formula & system & method & remark & transition-state energy (relative to the separated reactants) [eV] & activation barrier (from the adsorbed state) [eV] & reaction energy (from the separated reactants to the adsorbed products) [eV] & reaction energy (from the separated reactants to the separated products) [eV] \\
\hline
a-SiO2 slab with 4.1 surface OH per nm² & reaction O-H* + Ru(acac)3 → O-Ru(acac)2* + Hacac (Ru(acac)3 = tris(acetylacetonato)ruthenium) at a full inhibitor layer of bis(dimethylamino)dimethylsilane (bound by SiMe2(NMe2)2 + H* → SiC4H12N* + C2H7N; 2.1 per nm²), less one molecule per cell,, simulation cell cross-section 1.45 nm² & rev-vdW-DF2//r2SCAN+rVV10 & not checked against measurements; one patch of a glass that a learned potential made; the reference layer relaxed to a lower form; the slab has a lower form & 0.26 & 1.35 & -0.21 & 0.78 \\